First-principles data

A freestanding sheet of Pt3TeS2Se3 in Cm, no. 8 (2 ML) was studied in r2SCAN (remark: doubtful), where its electron affinity equals 4.27 eV.
Within r2SCAN, a neutral missing sulfur atom (v_S) in ZrAsS in C2/m, no. 12 (supercell size: 30 atoms) is found to have a mean outward shift of the defect site's first shell of neighbours of 0.153 Å and a largest shift of a host atom of 0.158 Å.
Within r2SCAN+SOC, a neutral missing hafnium atom (v_Hf) (next to 3 Ge and 10 Hf) in Hf3Ge in P1, no. 1 (supercell size: 32 atoms) is found to have a density of states within about 0.4 eV of the Fermi level of 0.828 states/eV per atom.
Within r2SCAN, Ni2CoW3Ti6 in Cmmm, no. 65 (remark: doubtful: the cells may be in different spin or electronic states, so their differences needn't come from the stated change) is found to have a bulk modulus of 185 GPa.
CoZrGe(1 0 0) in P4/nmm, no. 129 (d_slab = 13.3 Å) was studied in LDA, where its work function equals 4.06 eV.
Within PET-OMat-S (machine-learned potential), a gallium atom occupying a silicon lattice site (Ga_Si) (next to 8 Mo and 2 Si) in pentamolybdenum trisilicide (Mo5Si3) in C2/c, no. 15 (on 1 of 12 sublattice sites) is found to have a substitution energy of 0.95 eV.
Within r2SCAN, an indium atom occupying a zinc lattice site (In_Zn) in ZnRh3La2P4 in P-4m2, no. 115 (on 1 of 4 sublattice sites) is found to have a density of states within about 0.4 eV of the Fermi level of 0.342 states/eV per atom.
A neutral Ti vacancy (site 3 of 5) in WTi5C4Si2 in P3m1 (48-atom cell) was studied in PBEsol, where its density of states within about 0.4 eV of the Fermi level equals 0.304 states/eV per atom.
CoFe2Mn2 in R-3m, no. 166 was studied in PBEsol, where its lattice constant a equals 2.421 Å, its lattice constant c equals 29.74 Å, its density equals 9.254 g/cm³, its mean distance to the nearest neighbour equals 2.390 Å and its shortest distance between two atoms equals 2.383 Å.
Within r2SCAN+D3(BJ)-ATM, RhHfAs(10-10) in P-62m, no. 189 (d_slab = 17.2 Å) is found to have a work function of 3.72 eV.
Ni2Co4PdPt5 in Imm2, no. 44 was studied in r2SCAN (remark: doubtful: the run may have ended in a false, metastable or unconverged electronic or spin state), where its density equals 14.95 g/cm³, its mean distance to the nearest neighbour equals 2.624 Å, its lattice constant a equals 3.833 Å, its lattice constant b equals 11.42 Å, its lattice constant c equals 7.284 Å and its mean distance from Ni to its 12 nearest neighbours equals 2.660 Å.
Within HSEsol, NbTi2Zr3N6 in P3m1, no. 156 is found to have a density of states within about 0.4 eV of the Fermi level of 0.301 states/eV per atom.
Within PBEsol, a neutral missing carbon atom (v_C) (site 1 of 2) in GaZr4C3 in P63/mmc, no. 194 (48-atom cell, chemical potentials of the pure elements) is found to have a formation energy of 1.72 eV.
Within r2SCAN, AlGaInP3 in Cc, no. 9 is found to have a volume of 22.0 Å³ per atom.
Ni3PdCo in R3m, no. 160 was studied in LDA (remark: doubtful: it includes the strain energy of another functional's geometry), where its formation energy equals 0.11 eV per atom.
PrNaO2(0 0 1) in I41/amd, no. 141 (d_slab = 5.4 Å) was studied in r2SCAN+SOC, where its electron affinity equals 1.75 eV.